DFT results

According to HSE06 with spin-orbit coupling, cubic LaPtAs [F-43m, No. 216] has a HSE06+SOC band gap of 0.23 eV, a signed inversion gap at the HSE06 level (positive if normal, negative if inverted) of -1.17 eV and a topologically nontrivial band gap calculated with HSE06 of 0.23 eV.

At the r2SCAN+rVV10 level, tetragonal CaMgBiAs [I4/mmm, No. 139] shows a photon-energy span of the optically clear window above the lowest-lying plasmon mode of 0.00 eV, a width of the hyperbolic energy window of 1.57 eV, a CIELAB chroma C*_ab of 12, a CIELAB lightness of 57, a CIELAB a* of 6 and a CIE b* of -11.

According to a constant relaxation time in PBEsol with spin-orbit coupling, rock salt LaP (temperature: 300) has a Seebeck coefficient α (no doping, 300 K) of -29 μV K⁻¹.

According to phonons alone in r2SCAN, at 300 K, orthorhombic NaCa2Pd2 [Immm, No. 71] has an electronic mean free path ℓ at T = 300 K calculated with r²SCAN of 24.9 nm.

At the isotropic Eliashberg theory in PBEsol level, rhombohedral CaAc3P2Te2 [R-3m, No. 166] shows a T_c (isotropic Migdal–Eliashberg) of 0.0 K.

At the HSE06, on the structure from r2SCAN+rVV10, of the electrons alone, at long wavelengths level, rhombohedral CaGa2Cl6 [R-3, No. 148] shows a HSE06 birefringence of 0.033 and a refractive index n (HSE06) of 1.682.

According to DFT-r2SCAN, hexagonal Ca2La2O(BO3)2F2 [P-62m, No. 189] has a total magnetic moment per atom of 0.00 Bohr magnetons per atom.

At the DFT-r2SCAN level, trigonal Li4Si [P-3m1, No. 164] shows a formation energy from the elements of -0.02 eV/atom.

At the Boltzmann equation in r2SCAN level, Rh2S3 [Pbcn] shows an avg. lattice thermal conductivity (LTC) at 300 K with the r2SCAN meta-GGA of 21.3 W/mK.

At the vdW-DF-cx level, tetragonal AuAlS2 [I-42d, No. 122] shows a cell volume per atom of 20.6 Å³ per atom.

According to DFT-r2SCAN, Ta2N [P-31m] has a density ρ of 15.67 g cm⁻³, an energy of cohesion of 7.94 eV/atom and a total density of states (TDOS) at E_F of 0.293 per eV per atom. Experimentally, Ta2N (P63/mmc) has a cohesive energy of 7.98 eV per atom (atomization enthalpy at 298 K, thermochemical cycle). Experimentally, Ta2N (hexagonal) has a density of 15.8 g/cm³.

At the DFT-HSE06 level, orthorhombic GeOSe [Cmc21, No. 36] shows a computed E_g^dir of 3.22 eV.

According to DD-r2SCANH with spin-orbit coupling, tetragonal CsHICl [P4/mbm, No. 127] has a difference between the lowest direct and fundamental band gaps (E_dir − E_g) in DD-r2SCANH of 0.00 eV.

At the DFT-HSE06 level, triclinic Si(OH)F3 [P-1, No. 2] shows a computed electronic band gap of 9.22 eV.

At the r2SCAN+rVV10 level, rhombohedral Rb2Sn(OH)6 [R-3, No. 148] shows a total magnetic moment per atom of 0.00 Bohr magnetons per atom.

According to DFT-r2SCAN, ScTiB4 [P6/mmm] has a room-temperature resistivity of 7.1 μΩ cm.

At the r2SCAN+rVV10 level, KLi5Se3 [Imm2] shows a total magnetic moment per atom of 0.00 Bohr magnetons per atom.

According to r2SCAN+rVV10, orthorhombic Cs2Te2 [Pbam, No. 55] has a Fröhlich cooling rate of a hot hole of 0.491 eV/ps, a hot-hole Fröhlich scattering time for phonon emission of 7.5 fs, a m* of hot holes of 0.952 m_0 and a Pekar factor 1/ε_∞ − 1/ε_0 for hot-carrier cooling of 0.0742.

According to DFT-r2SCAN, orthorhombic ScZr2S4 [Cmmm, No. 65] has a formation energy from the elements of -1.93 eV/atom.

According to DFT-r2SCAN, orthorhombic Ca2LaPd [Pnma, No. 62] has an electron group velocity at the Fermi surface of 1.95 10⁵ m/s.

According to DFT-r2SCAN, ZrNiBe4 [P-6m2] has a 300 K resistivity of 8-nm-wide square nanowires calculated with the r²SCAN functional of 20.6 μΩ cm.

At the r2SCAN, from the optical spectrum level, tetragonal Pt3Sb [I4/mmm, No. 139] shows a free-carrier plasma frequency ω_p of 2.09 eV.

At the r2SCAN+rVV10 level, rhombohedral Mg3(BO3)2 [R-3c, No. 167] shows a formation energy from the elements of -2.76 eV/atom.

At the r2SCAN+U level, tetragonal Li4MnOF4 [P4/nmm, No. 129] shows a total magnetic moment per atom of 0.00 Bohr magnetons per atom.

At the DFT-r2SCAN level, rhombohedral CuPSe3 [R-3, No. 148] shows a formation energy from the elements of -0.13 eV/atom.

At the DFT-PBEsol level, orthorhombic LuGaC [Cmcm, No. 63] shows a room-temperature resistivity of 21.2 μΩ cm.

At the DFT-HSE06 level, trigonal Hg(IO3)2 [P-3, No. 147] shows a computed E_g^dir of 3.77 eV.

At the DFT-r2SCAN level, rhombohedral ScHf3Ti2C [R3m, No. 160] shows a formation energy from the elements of -0.29 eV/atom.

According to r2SCAN+rVV10, ScIr3B4 [P63/m] has a total magnetic moment per atom of 0.00 Bohr magnetons per atom.

According to Boltzmann equation in PET-OMat, on a structure that the potential relaxed and DFT didn't, ZrNiGe half-Heusler (temperature: 300) has a coherence fraction κ_C/κ_L at 300 K (MLIP, BTE) of 0.0 %, a 4-phonon scattering normalised by total scattering for heat-transporting modes at 300 K (phonon Boltzmann equation, MLFF) of 6 % and a thermal-conductivity-weighted median phonon mean free path at 300 K from the BTE with a machine-learning interatomic potential of 41.6 nm.

According to r2SCAN+rVV10, LaNi2GeP [I4mm] has a cell volume per atom of 16.2 Å³ per atom.

According to r2SCAN+rVV10, orthorhombic MoO3 [Pmc21, No. 26] has a total magnetic moment per atom of 0.00 Bohr magnetons per atom.